Simulation summary

Task: estimate the GGA-PBEsol result for Mg2CdZn2O5 (Imm2).
Answer: mean atomic volume 13 Å³/atom

Q: What does PET-OMat-S (machine-learned potential) give for tetragonal Ca2CrO6Ti (P4/mmm, #123)?
A: The lowest q = 0 optical phonon frequency ν_opt (minus sign if imaginary) is -181.1 1/cm.